First-principles data

* NiAu₂Sb₆ (P3̄1m, #162), neutral interstitial xenon (Xeᵢ), 27-atom cell: MS-B86bl density of states within about 0.4 eV of the Fermi energy 0.434 states/eV per atom